compound  system  theory  remark  ΔE_rxn (electronic) [eV]  free energy of reaction, ΔGr, at 200 °C and a partial pressure of 1 bar for each gas [eV]  free energy of reaction, ΔGr, at 300 °C and a partial pressure of 1 bar for each gas [eV]  free energy of reaction, ΔGr, at 400 °C and a partial pressure of 1 bar for each gas [eV]
reaction Ru(CH2CHCHCH2)(PhEt)(g) → Ru(s) + cyclo[C(CHCH2)CHCHCHCHCH](g) + 2 C2H4(g)  PhEt: ethylbenzene  optB88-vdW//rev-vdW-DF2  this method missed its lab check, putting depositions too far uphill  0.39  -1.43  -1.78  -2.13
reaction 4 Pt(s) + Si2H6(g) → 2 Pt2Si(s) + 3 H2(g)  -  optB88-vdW//rev-vdW-DF2  not checked against measurements  -4.35  -5.31  -5.49  -5.67